RPBE predicts that bulk diffusion of Si in W (remark: the same calculation in r2SCAN missed its lab check) has an energy of substitutional Si relative to the lowest-energy Si configuration there of 0.00 eV and an excess energy of the Si_W–V_W defect complex over the most favorable Si state there of 2.90 eV.
DD-r²SCAN gives Co substituting for Ga in β-Ga2O3 (Ga site, CN = 6 (O), d_avg = 2.00 Å, M = 1 μB (q = +1), 0 μB (q = 0)) (remark: the spin is unsure; a lower electronic state was found) an offset ΔQ of the potential energy curve minima for charge states +1 and 0 of 1.11 amu^½ Å and a maximum atomic displacement between charge states +1 and 0 of 0.06 Å.
DD-r²SCAN gives a H interstitial defect in 3C-SiC in #216 (net spin moment: 1 μB for charge 0, 0 μB for charge -1, metastable defect configuration for charge 0) (remark: one charge is never the lowest (negative U); from an extrapolated curve; such barriers missed their lab check, and real ones can be far lower) a classical barrier to hole trapping by the defect in charge state -1, from configuration-coordinate curves of 0.22 eV.
r²SCAN+rVV10 predicts that the etch step (*Si)SiH2F + H(g) → *Si• + SiH3F(g) (H• breaking the last Si-Si back bond) on hydrogen-terminated silicon (111) with one Si-H bond per top-layer atom (periodic slab with a lateral area of 1.15 nm²) has an outward surface dipole change per cell from before to after the step, with any gas-phase product removed of 0.06 e Å.
r2SCAN meta-GGA gives a Ga atom (bonded to 4 O; 3.92 Å from the defect) at an O vacancy (charge 0; the missing O was bonded to 2 In and 2 Ga; nearest metals In at 1.8 Å, Ga at 2.1 Å, Ga at 2.1 Å, In at 2.6 Å and Ga at 3.3 Å) in amorphous In-Ga mixed oxide with a molar In-to-Ga ratio of 1:2 (remark: such values missed their lab check; a learned potential made the glass; the sign means little, as η is near 1) a ⁷¹Ga NMR quadrupolar coupling parameter C_Q of 14.5 MHz and a quadrupole asymmetry parameter η of 0.92.
transition-state theory on r²SCAN+rVV10 with PBEsol's prefactor gives isolated Ir_ad on Pt(111) (biaxial tension, ε = 3%) (remark: not checked against measurements; functionals disagree on its spin; the slab's magnetism may be an artefact; the prefactor is assumed, and may be tenfold off) a rate per path of the adatom exchange mechanism with a surface-layer atom at 25 °C of 1.4 s⁻¹, a rate per path of the adatom exchange mechanism with a surface-layer atom at 100 °C of 430 s⁻¹, a rate per path of the adatom exchange mechanism with a surface-layer atom at 250 °C of 300000 s⁻¹ and a rate per path of the adatom exchange mechanism with a surface-layer atom at 400 °C of 1.1e+07 s⁻¹.
rev-vdW-DF2 predicts that the band of the antisymmetric Ta-O stretch of OH bonded to Ta (mixed with the bend of OH bonded to Ta; one mode per cell) at the reacting site before the step Ta-O-H* + HfCl4 → Ta-O-HfCl3* + HCl (earlier: TaCl5 binds at O-H and loses Cl as HCl, then H2O replaces the grafted group's Cl with OH, releasing HCl (four times)) on OH-terminated α-cristobalite SiO2(101) with 4.9 single Si-OH groups per nm² (lateral cell size 1.6 nm²) has an average length of the stretching bonds of 1.994 Å.
PBEsol on rescaled r²SCAN geometries gives S trapped at a vacancy of Ti in TiAlN2 in I41/amd (remark: not checked against measurements; the small cell strains the interstitial, raising its energy; the lone vacancy reconstructs, with one Al atom moved from its own site to a site of Ti) a log10 of the vacancy concentration per host atom required to trap 50% of the S at 100 °C of -22.8, a log10 of the vacancy concentration per host atom required to trap 50% of the S at 400 °C of -12.6 and a log10 of the vacancy concentration per host atom required to trap 50% of the S at 800 °C of -7.8.